| crystal | space group | case | method | remark | result | experiment |
|---|---|---|---|---|---|---|
| Sn2GeSi | Pmm2 | at 0.5 GPa | HSE06 | - | near-Fermi-level density of states (DOS, window half-width ≈ 0.2 eV) 0.015 states/eV per atom | - |
| ordered In0.2Ga0.8P0.4As0.6 | No. 160 | - | PBEsol | - | hole effective mass (harmonic mean over directions) 0.100 m_0; VRH shear modulus G 41.74 GPa; E_VRH 104.7 GPa; elastic stiffness coefficient c11 133.0 GPa; elastic stiffness coefficient c12 42.66 GPa | - |
| KCsS | No. 194 | - | MACE-MPA-0 (machine-learned potential) | - | lowest zone-centre optic mode frequency (negative when imaginary) 40.37 cm-1 | - |
| BaZn2GeAl | No. 107 | - | PBEsol | - | elastic stiffness coefficient c33 94.31 GPa; elastic stiffness coefficient c44 51.43 GPa; direction-averaged ω_p 4.404 eV; free-carrier plasma energy in the ab plane 4.662 eV; c-axis unscreened plasma energy 3.837 eV; ρ_0λ averaged over transport directions 18.20 10⁻¹⁶ Ω m² | - |
| SnZnSeTe | No. 186 | - | r2SCAN+rVV10 | - | heat of formation -0.40 eV atom⁻¹ | - |
| Sr2PtCu | No. 160 | - | SCAN+rVV10 | - | heat of formation -0.55 eV atom⁻¹ | - |
| MgSe | No. 136 | - | HSE06 | - | a-axis lattice constant 7.171 Å; lattice parameter c 4.261 Å; density 3.131 g/cm³; mean nearest-neighbour (NN) spacing 2.555 Å | MgSe (rock salt, Fm-3m): density = 4.2 g/cm³ |
| ordered ScTe0.5Se1.5 | No. 1 | (010) in-plane biaxial strain of -1.5% | HSE06 | - | calculated direct band gap 1.168 eV | - |
| Cs5AgCl4 | No. 139 | +0.8% axial strain in the [001] direction | PET-MAD-S 1.6 (machine-learned potential) | - | lowest zone-centre optic mode frequency (negative when imaginary) 17.21 cm-1 | - |
| LaCuSn | No. 216 | - | r2SCAN | without LO-TO splitting | top zone-centre optical mode 146 cm-1 | - |
| TiCoGe2Si2 | R3m | - | r2SCAN+rVV10 | - | heat of formation -0.26 eV atom⁻¹ | - |
| Hf2Zr2TiCrN6 | No. 5 | - | PET-OMat-S (machine-learned potential) | not the ground state | heat of formation -1.53 eV atom⁻¹ | - |